Simulation summary

With harmonic transition-state theory on r2SCAN+rVV10//rev-vdW-DF2, we obtain for the reaction Co(Me-amd)2* → Co(CH3NC(CH3)NCH2)(Me-amd)* + H* on Co/Si-terminated CoSi(100) precovered with 2.6 N(CH3)2 per nm² (1.56 nm² cell, Me-amd: N,N'-dimethylacetamidinate) (remark: the same calculation in rev-vdW-DF2 missed its lab check on clean surfaces' barriers; the slab's lower magnetic state isn't used; may be too fast, as any rise to the separated fragments isn't counted; may be bound too weakly, as this method favours another spin) a common logarithm of the reaction probability per surface collision from the gas phase at 300 °C, layer blocking not included of 0.0. With optB86b-vdW, we obtain for AP-AlSe/PtSe2 with GaSe-type AlSe above PtSe2, AbC BaaB stacking (sites lettered from the bottom, anions in capitals, strained to a common lattice) (remark: not checked against measurements) a ΔV (top vacuum − bottom vacuum) of 174.2 mV, an interlayer shear mode frequency in the rigid-layer approximation of 15.4 cm⁻¹ and a wavenumber of the rigid-layer breathing mode of 27.8 cm⁻¹. With rev-vdW-DF2, we obtain for CH3 adsorbed on Al-terminated Ni2Al3(10-11) a zero-point energy change on adsorption (ΔZPE) of 0.13 eV, a sum of net atomic Bader charges over the adsorbate of -0.74 e, an adsorption-induced work function shift Δφ for a surface area of 1.21 nm² per adsorbate of 0.11 eV and a harmonic ν_max of the adsorbate of 2997 cm⁻¹. Calculations on AlAs (F-43m) with Si on 3.12% of the Al sites (6.8×10²⁰ cm⁻³) (periodic array of neutral dopants, at the undoped r2SCAN lattice, no spin-orbit coupling) with TASK on r2SCAN geometries (remark: the same calculation in HSE06 missed its lab check) yield a rigid-band conductivity effective mass of the pure host at the same free-electron density of 0.388 m_0 and a bare plasma frequency ω_p of the pristine host under rigid-band n-type doping to the same carrier density of 1.56 eV. Calculations on a regular Si-N bond near the interface of Si4O5N2 on Si(001) (0.9 Å into the Si from interface 1, total charge 0, reaction: Si-N + H2 → Si-H + H-N) with RPBE + transition-state theory with a kT/h prefactor (remark: one path at one site in one model; not checked against measurements) yield a log10 of the ZPE-corrected forward rate constant in s⁻¹ at 125 °C of -2.8, a log10 of the ZPE-corrected forward rate constant in s⁻¹ at 400 °C of 3.8, a zero-point-corrected log10 of the reverse reaction rate in s⁻¹ at 125 °C of -9.5 and a zero-point-corrected log10 of the reverse reaction rate in s⁻¹ at 400 °C of -0.1. Calculations on Sb replacing S (Sb_S) in triclinic Ge4SeS3 (space group P-1, no. 2) (an ordered alloy, on the 2i site with 3 Ge neighbours at a mean 2.44 Å) with HSE (remark: a further charge may be stable; not checked against measurements) yield a lowest thermodynamically stable charge state of -1 e. Calculations on B substituting for Si at the metastable form of the coincidence interface of C54 TiSi2(001) with N-terminated TiN(111) (substituting on the most compressed Si site, one solute atom per 1.38 nm², matched at 7:19 surface cells, rotated by 4.2°, TiN strained by -3.1% and -3.6%, with a the shortest axis and c the longest) with r²SCAN (remark: not checked against measurements; an idealized interface, with no sites tried inside the TiN; the clean interface may be only metastable; the solute relaxes over 1 Å off that site) yield an E_seg vs. substitutional solute in bulk TiSi2 (E_seg < 0: segregation favored) of -0.88 eV. Calculations on Ti on Si's site next to interstitial H in beta-Si3N4 (space group P63/m) (net spin 1 μB at charge 0 and 0 μB at charge -1, in a metastable form at charge -1) with DD-r2SCAN (remark: a lower electronic state was found; such values missed their lab check) yield a relaxation energy in charge state 0, from the equilibrium geometry of charge state -1 of 1.19 eV, a S (q = 0, from the q = -1 geometry) of 23, an effective phonon energy at charge 0, 0/-1 configuration coordinate of 47 meV, a relaxation energy in charge state -1, from the equilibrium geometry of charge state 0 of 0.92 eV, a S (q = -1, from the q = 0 geometry) of 18 and an effective phonon energy at charge -1, 0/-1 configuration coordinate of 42 meV. Calculations on Ta on Ga's site in Ga7AlAs8 (space group F-43m) (an ordered alloy, on the 4a site with 4 As neighbours at a mean 2.46 Å) with r2SCAN with HSE06 band edges (remark: a charge may not be stable) yield a highest stable charge state of 2 e. With PBEsol on HSE06 geometries, we obtain for a F–Ge defect pair (F_C–Ge_Si) in 4H-SiC (4H polytype, charge 0, spin 1/2, on the hexagonal site of Si and the quasi-cubic site of C, about C1 symmetry, nucleus: F with 1 Si at 1.65 Å, part of the defect, 2.27 Å from the atom with the most spin) (remark: in a test radical the isotropic part was over 25% off the all-electron value) an isotropic ¹⁹F hyperfine coupling constant of 126 MHz and an anisotropic hf coupling A_aniso of ¹⁹F (A∥ = A_iso + 2A_aniso) of 14.2 MHz. With r2SCAN+rVV10, we obtain for a C atom (bonded to H and 2 C, and to Mo of the surface; C-C 1.48 to 1.50 Å, C-surface Mo 2.15 Å) of intact adsorbed Mo(C6H6)2 on bare Mo(110) slab (coverage 0.89 per nm²) (remark: partly dissociated, with a bond stretched by over 18%) a bond length d(C-H) of 1.09 Å and a Δz above the uppermost heavy atom of the adsorbate-free surface of 2.2 Å. Calculations on the reaction Al(CH3)2* + H* → AlCH3* + CH4(g) (elimination from an adsorbed fragment; the group's CH3 leaves with the other site's H) at two bonded surface atoms (In-H and N-Al(CH3)2) on otherwise clean InN(10-10) (1.61 nm² cell) with transition-state theory on RPBE//r2SCAN+rVV10 (remark: not checked against measurements; the surface rearranged as it relaxed) yield a log10 of the rate coefficient in s⁻¹ for crossing the barrier from the path's starting point at 400 °C of 4.1, a log10 of the rate coefficient in s⁻¹ for crossing the barrier from the path's starting point at 550 °C of 5.8 and a log10 of the rate coefficient in s⁻¹ for crossing the barrier from the path's starting point at 700 °C of 7.0. Calculations on Mo at the Σ = 9 (114)[1-10] symmetric tilt grain boundary in fcc Rh (substituting for Rh, 0.82 solute atoms per nm²) with LAK + Landauer transport (remark: the same calculation in r2SCAN missed its lab check on pure metals' clean boundaries; may not be converged) yield an added area-specific resistance vs. the undoped boundary of 0.019 fΩ m², a resistance–area product (RA) of 0.418 fΩ m², a R̄ of 50.0 % and a ballistic Landauer conductance per unit area of 1.196 ×10¹⁵ S/m². With HSE, we obtain for Sr replacing Mo (Sr_Mo) in 2H-MoS2 (remark: a lower state may be missing; the carriers may be the host's own) a charge-state transition level (−/2−) under the CBM of 0.45 eV. Calculations on Te on Sb's site in zinc-blende GaSb (space group F-43m) (in its lowest form at each charge) with DD-r2SCAN (remark: not checked against measurements) yield an isotropic elastic dipole in charge state +1 with the Fermi level at the VBM (positive for lattice expansion) of 2.2 eV. Calculations on Ba-doped m-HfO2 (P21/c), 6.25 cat% Ba, with 3.12% compensating O vacancies (clamped to the polar phase's (001) plane at 0% biaxial strain, in its own lowest orientation, one quasi-random Hf30Ba2O62 cell) with HSE06 on r2SCAN+rVV10 geometries (remark: not checked against measurements) yield an offset of the highest occupied level from that of the polar Pca2_1 film, aligned at the anions of 0.03 eV and an anion-aligned conduction band edge, with the polar Pca21 film's conduction band edge as zero of -0.42 eV. Calculations on an O atom (neighbours Zn at 1.96 Å (which has 5 O), In at 2.09 Å (5 O), In at 2.14 Å (5 O), In at 2.40 Å (6 O)) in amorphous In-Ga-Zn oxide (In:Ga:Zn = 5:1:6) (defect-free, quenched sample 7, rearranged to a lower form, 1 eV broadening, energy scale calibrated to ZnO's measured peak) with LAK with a full core hole on r2SCAN geometries (remark: such values missed their lab check; a learned potential made the glass) yield a leading-edge position of the O K-edge XAS at σ_abs = 0.25 Mb of 531.19 eV, an O K-edge absorption centroid position in the 528–548 eV window of 538.57 eV, an E_peak (O K-edge XAS, peak 1 of 5) of 532.6 eV, an energy position of oxygen K-edge XANES peak 2 of 5 of 538.1 eV, an energy position of peak 3 of 5 in the O K-edge absorption spectrum of 540.5 eV and a 4th peak energy in O K-XANES (of 5 peaks) of 543.9 eV. With r2SCAN+rVV10 on r2SCAN geometries, we obtain for an extra Mo atom in amorphous As2Se3 (mean over cells' lowest sites) (remark: not checked against measurements; a learned potential made the glass; the guest binds to a flaw of the glass in some cells; inside a band) a charge-state transition level (5+/4+) referenced to the VBM of -0.53 eV and a charge-state transition level (4+/2+) referenced to the VBM of -0.34 eV. Calculations on aqueous-phase oxidation of the Ge-Ge bond of Ge(GeH3)3-GeH3 (Ge cluster model) by H2O2 + NH3 (3 further explicit waters, etchant at 1 mol/L, its parts already together, one-step oxidation) with ωB97M-V/SMD//B3LYP-D4 (remark: this method missed its lab check; probably too high, as this functional overestimates saddles with a long O-O bond) yield an electronic energy of the transition state relative to the separated reactants (2 Ge-O bonds form, Ge-Ge breaks, O-O breaks and H transfer) of 76.3 kJ/mol. With r2SCAN on HSE06 geometries, we obtain for a Nb–Sc defect pair (Nb_Zr–Sc_Zr) in monoclinic ZrO2 (charge -1, spin 1/2, about C1 symmetry, nucleus: Zr with 7 O at 2.04 to 2.29 Å, 3.41 Å from the atom with the most spin) a net spin within the atom's Voronoi cell of 0.013 electrons. With r2SCAN+rVV10, we obtain for the band of the O-H stretch of hydrogen-bonded OH bonded to Si (the highest in wavenumber of 4 such; one mode per cell) at the reacting site before the step Si-O-H* + HfCl4 → Si-O-HfCl3* + HCl (earlier: SiCl4 binds at O-H and loses Cl as HCl, then H2O replaces the grafted group's Cl with OH, releasing HCl (three times)) on α-cristobalite SiO2(101) with 4.9 single silanols per nm² (1.6 nm² cell) (remark: such values missed their lab check in r2SCAN+rVV10; rough for a hydrogen-bonded group) a fundamental frequency in the Morse oscillator model of 3450 cm⁻¹. With r2SCAN with a full core hole, we obtain for an O atom (neighbours Zn at 1.93 Å (which has 4 O), Zn at 1.99 Å (4 O), In at 2.07 Å (6 O)) in indium zinc oxide (amorphous, 5 In per 1 Zn) (defect-free, quenched sample 2, 1 eV broadening, energy scale calibrated to ZnO's measured peak) (remark: such values missed their lab check; a learned potential made the glass) a leading-edge position of the O K-edge XAS at σ_abs = 0.25 Mb of 531.20 eV, an O K-edge absorption centroid position in the 528–548 eV window of 538.26 eV, an E_peak (O K-edge XAS, peak 1 of 5) of 533.7 eV, an energy position of oxygen K-edge XANES peak 2 of 5 of 535.4 eV, an energy position of peak 3 of 5 in the O K-edge absorption spectrum of 538.4 eV and a 4th peak energy in O K-XANES (of 5 peaks) of 543.6 eV. With PBEsol on HSE06 geometries, we obtain for Al on Ga's site next to Zn on Ga's site in β-Ga2O3 (space group C2/m) (charge +1, spin 1, on the Ga site with 4 O at a mean 1.84 Å and the Ga site with 6 O at a mean 2.00 Å, about C1 symmetry, nucleus: Zn with 4 O at 1.85 to 2.02 Å, part of the defect, 2.02 Å from the atom with the most spin) (remark: the isotropic part lacks core polarization) a ⁶⁷Zn Fermi contact parameter a of -10.1 MHz and an axial hyperfine parameter b(⁶⁷Zn) (where A∥ = a + 2b) of 1.44 MHz. Calculations on the reaction O-SiHCl2* + H2O → O-SiHCl(OH)* + HCl (co-reactant's ligand exchange; following O-H* + SiHCl3 → O-SiHCl2* + HCl; the grafted Si is bonded to one O of the surface) on hydroxylated α-Al2O3(0001) slab carrying 15.3 bridging OH groups per square nanometre (1.37 nm² cell) with HSE06-D3(BJ)//r2SCAN+rVV10 yield a theoretical initial band gap E_g of the thin slab with its surface states of 6.11 eV, a highest occupied level of the slab relative to the vacuum level before the reaction of -7.08 eV, a slab LUMO energy relative to vacuum before the reaction step of -0.97 eV, a theoretical E_LUMO − E_HOMO of the thin slab after the step (surface states counted, any volatile product removed) of 6.08 eV, a highest occupied orbital energy E_HOMO of the reacted slab (vacuum level at zero, any gaseous product desorbed) of -7.19 eV and a lowest unoccupied eigenvalue of the final-state slab (E_vac = 0, any gas-phase product removed) of -1.10 eV. Calculations on an added Mg atom in a-TiB2 (relaxed from the largest voids, mean over sites) with RPBE on r2SCAN geometries (remark: the same calculation in r2SCAN missed its lab check; a learned potential made the glass; the glass settled further at some sites; other atoms move most in some hops; an estimate, as the glass settled further at some sites; single hops understate the barrier to diffusion) yield a dissolution energy at the saddle point of the lowest-barrier hop, relative to bulk Mg of 4.22 eV. With optB88-vdW//rev-vdW-DF2, we obtain for SiH3N(CH3)2 adsorbed on Ru/Si-terminated CsCl-type RuSi(110) precovered with 4.1 N(CH3)2 per nm² (0.97 nm² cell) (remark: the same calculation in rev-vdW-DF2 missed its lab check on clean surfaces; the surface itself rearranges; the layer rearranges into a higher form than its reference, and a lower one may exist; a pose with a barely broken bond is lower; an adsorbed state may be short-lived) an adsorption energy (negative values indicate binding) of -0.90 eV. With ωB97M-V//r2SCAN+rVV10, we obtain for the ligand transfer O* + COF2 → O-COF* + F*, which hands F to a top Y atom (originally bonded to 5 O) on clean Y2O3(111), bixbyite (D5_3) structure (1.94 nm² cell) (remark: not checked against measurements; a higher saddle may lie on the way; the saddle covers only a later part of the step) an activation energy from the adsorbed state of 0.83 eV and a transition-state energy vs. reactants at infinite separation of -1.38 eV. With r2SCAN + T-matrix and Boltzmann transport, we obtain for interstitial Cu in MgO (space group Fm-3m) (charge +2, 1 unpaired electron, no free-carrier scattering, 1e20 defects/cm³, 300 K, relaxation-time approximation) (remark: this method missed its lab check on dopants that give free carriers; the defect's scattering is probably a little low; leaves out scattering by the defect's spin or reorientation; may not be converged in the phonon mesh) a vibrational frequency below which modes carry 50% of the phonon heat flux of 6.6 THz and a phonon mean free path Λ corresponding to a normalized cumulative thermal conductivity of 50% of 18 nm. Calculations on single Cs atom on unsupported 1H-phase WS2 monolayer with one substitutional O at an upper-face S site with rev-vdW-DF2 on r2SCAN+rVV10 geometries (remark: not checked against measurements) yield a permeation barrier through the sheet from the upper side, relative to the adsorption site where the atom lands of 14.18 eV and an energy barrier for penetration through the sheet from below, measured from the landing site of 13.69 eV. Calculations on the Ti–O scission reaction between HF and a water-solvated titanium silicate cluster (Ti(OH)3-OSi(OH)3) (3 further explicit waters, etchant at 1 mol/L, a path on which the metal first binds the new group) with ωB97M-V/SMD//B3LYP-D4 (remark: this method missed its lab check; the change with temperature is unreliable; the metal has fewer neighbors than in many solids, so may react far more easily than its film; the metal may hold too few waters; ωB97M-V's barriers on metals are below measured ones; forms with a further bridge, which can be much lower, were left out) yield a largest free energy barrier at 80 °C measured from the reactants or any preceding minimum of 47.5 kJ/mol and a log10 of the reaction rate per bond in 1/s from the Eyring equation at 80 °C with 1 M etchant of 5.8. Calculations on a 0°-aligned MgBr2-on-GaSe heterobilayer in the AbbA CaB registry (sites lettered from the bottom, anions in capitals, strained to a common lattice) with HSE06 on r2SCAN+rVV10 geometries (remark: not checked against measurements) yield a valence band edge E_v relative to the upper vacuum level (at fractional position 0.21 along the line from Γ to K) of -6.167 eV, a layer-projected weight of the valence band maximum (VBM) on layer 1 from the bottom of 97 %, a layer-projected weight of the valence band maximum (VBM) on layer 2 from the bottom of 3 %, a CBM energy at the Γ point referenced to the top-surface vacuum level of -3.382 eV, a layer 1 contribution to the CBM (layers counted from the bottom) of 98 % and a layer 2 contribution to the CBM (layers counted from the bottom) of 2 %. Calculations on a C atom (bonded to 3 H and C) of intact adsorbed Pt(MeCp)Me3 on distorted, bare (100) slab of cubic TaN (coverage 0.65 per nm²) with RPBE ΔSCF on r2SCAN+rVV10 geometries (remark: its lab check passed, but had no case like this; the thin slab distorts; the surface is metastable, as it has a lower form; partly dissociated, with a bond stretched by over 18%; the slab is probably too thin, so it may be 0.4 eV off; the hole is probably overscreened in this small cell) yield a C 1s core-level binding energy relative to E_F (calibrated against one experimental peak) of 285.80 eV.